Formula	Symmetry	System	Theory	Result
NiGe2	Fm-3m	(111) surface, 13.1 Å film	GAM	DOS within ~0.2 eV of EF 0.433 states/eV per atom
Ti5RhCo4	P4/mmm	-	WC	DOS within ~0.2 eV of EF 1.112 states/eV per atom; spin polarization ratio near the Fermi energy 4.82 %; largest local spin magnetic moment μ_spin 0.643 μ_B
theta-Al2Cu	I4/mcm, no. 140	(101) surface plane, 7.5 Å slab	DFT (PBEsol)	DOS within ~0.2 eV of EF 0.332 states/eV per atom
tetragonal Ti2Ga3	P4/m, no. 83	(110) surface plane, 17.6 Å slab	HSE06 hybrid DFT	DOS within ~0.2 eV of EF 0.445 states/eV per atom